Within r2SCAN+rVV10, Ce-doped polar orthorhombic HfO₂ (Pca2₁) with Ce on 12.5% of cation sites ((111) layer, +2% biaxial strain, one quasi-random Hf₂₈Ce₄O₆₄ structure, lowest polarization-inversion path found with no constraint on the path, 32 formula units) is found to have a volume per cation site (at the transition state) of 34.66 Å³ and a calculated band gap (at the transition state) of 2.3 eV.
an m-ZrO₂ (1̄11) slab in vacuum (P21/c, 6 cation layers) (1 Si_Zr in a bare 2×1 cell of 89 Å², dopants in the first cation layer) was studied in PBEsol on r2SCAN+rVV10 geometries (remark: not checked against measurements), where its solution energy (taking up α-cristobalite and giving off monoclinic ZrO2) equals 0.782 eV per Si and its change on doping in the vacuum-level step (face near the dopants minus far face) equals 0.37 eV.
Within PBEsol on HSE06 geometries, the C_Al–Zr_Al pair in sapphire (alumina) (charge +1, spin 1/2, about C3 symmetry, nucleus: O with 2 Al at 1.77 to 1.80 Å and 1 Zr at 2.00 Å, 2.66 Å from the atom with the most spin, mean of 3 alike) (remark: this charge is never the stable one) is found to have an isotropic ¹⁷O hyperfine coupling a of -5.40 MHz, an axial ¹⁷O hyperfine coupling b (A∥ = a + 2b) of -3.49 MHz, a quadrupole coupling eQVzz/h of ¹⁷O of -2.86 MHz and a net spin on the atom (in its Voronoi cell) of 0.024 electrons.
Within PBEsol (partly with r2SCAN force constants) + T-matrix and Boltzmann transport, the point defect Hf_In in wurtzite indium nitride (+1 charge state, 1 × 10²⁰ defects per cm³, excluding scattering by free carriers, isotropic average) (remark: the same calculation in r2SCAN missed its lab check on dopants that give free carriers; the defect's scattering is probably a little low; the host's gap nearly or wholly closes in this functional) is found to have a lattice thermal conductivity at 300 K (with only the defect's force-constant change) of 85.7 W/(m K).
The etch step (*Si)3CH + HCl(g) → (*Si)3CCl + H2(g) (HCl replacing H) on 4H-SiC(0001̄) with a monolayer of H (one on each outermost C atom) (0.98 nm² supercell) was studied in transition-state theory on r2SCAN+rVV10 (remark: this method missed its lab check on barriers; on the hexagonally stacked one of this polytype's two terraces), where its log10 of the rate of crossing the barrier in s⁻¹ (from the gas at 1 Torr, per free site, 25 °C) equals -50.2, its log10 of the rate of crossing the barrier in s⁻¹ (from the gas at 1 Torr, per free site, 250 °C) equals -26.8, its log10 of the rate of crossing the barrier in s⁻¹ (from the gas at 1 Torr, per free site, 600 °C) equals -14.1, its log10 of the rate constant of crossing the barrier in s⁻¹ (from the adsorbed state, 25 °C) equals -44.1 and its log10 of the rate constant of crossing the barrier in s⁻¹ (from the adsorbed state, 250 °C) equals -19.7.
Si:O (Fd-3m, [O] = 7.7×10²⁰ cm⁻³, 1.56% of Si sites) (neutral dopant superlattice, r2SCAN cell parameters of the undoped host, mm2 (C2v) symmetry at the dopant, SOC excluded) was studied in TASK on r2SCAN geometries (remark: not checked against measurements), where its shift on doping of the lowest level into which the valence band edge splits equals -0.176 eV, its spectral weight of the lowest level into which the valence band edge splits equals 51 %, its shift on doping of the second-lowest level into which the valence band edge splits equals 0.038 eV, its spectral weight of the second-lowest level into which the valence band edge splits equals 30 %, its shift on doping of the third-lowest level into which the valence band edge splits equals 0.845 eV and its spectral weight of the third-lowest level into which the valence band edge splits equals 10 %.
Within r²SCAN, an O atom (bonded to 4 Zn; 3.81 Å from the defect) at an O vacancy holding two H (charge 0; as two H on metals; the missing O was bonded to 2 In and 2 Zn; nearest metals Zn at 1.9 Å, In at 2.2 Å, In at 2.5 Å, Zn at 2.7 Å and Zn at 3.6 Å) in non-crystalline In-Zn oxide of metal composition In:Zn = 1:5 (remark: not checked against measurements; a learned potential made the glass; with the core hole its sign may differ) is found to have an initial-state O 1s binding-energy shift (relative to its element's mean in the defect-free film) of -0.01 eV and an initial-state O 1s binding-energy shift (relative to the same atom without the defect) of 0.02 eV.
Within r2SCAN+rVV10, polar orthorhombic (Pca21) HfO2 with Mg on 6.25% of the cation sites and Mo on 6.25% of the cation sites (stress-free, one quasi-random Hf28Mg2Mo2O64 cell, lowest unconstrained path found for polarization reversal in 32 formula units) (remark: the saddle is unconfirmed) is found to have a volume per cation site (at the transition state) of 33.30 Å³ and a calculated band gap (at the transition state) of 2.5 eV.
Within HSE06, O on As's site next to Se on As's site in zinc-blende GaAs (space group F-43m) (charge +1, spin 1/2, about Cs symmetry, nucleus: As with 4 Ga at 2.45 to 2.46 Å, 6.22 Å from the atom with the most spin, mean of 2 alike) (remark: this charge is never the stable one; the isotropic part lacks core polarization; in a test radical the isotropic part was over 25% off the all-electron value) is found to have a principal ⁷⁵As hyperfine value (smallest in size) of 35.8 MHz, a principal ⁷⁵As hyperfine value (middle in size) of 37.0 MHz and a principal ⁷⁵As hyperfine value (largest in size) of 55.1 MHz.
An ordered monolayer of the phosphonic acid C4H11O3P (R-PO(OH)2 → RPO3* + H2, R = butyl) on clean tantalum (110) surface (3.72 molecules per square nanometre, with 2 in the computational cell) was studied in r2SCAN+rVV10 on rev-vdW-DF2 geometries (remark: not checked against measurements), where its reaction energy per molecule (from the uncoated surface and the gas, negative if favourable) equals -4.75 eV and its work function of the uncoated surface equals 5.01 eV.
Within RPBE on r2SCAN+rVV10 geometries, one Ca atom on free-standing monolayer 1H-MoTe2 with O in place of one Te of the upper face (remark: not checked against measurements) is found to have a barrier to pass through the sheet from where it lands (from above) of 3.32 eV and a barrier to pass through the sheet from where it lands (from below) of 1.93 eV.
Within r²SCAN, S substituting for Si at the (211) twin boundary in C11b WSi2 (one solute atom per 0.85 nm²) (remark: not checked against measurements) is found to have a segregation energy from a substitutional site in bulk WSi2 (negative if bound) (most stable site) of -1.31 eV.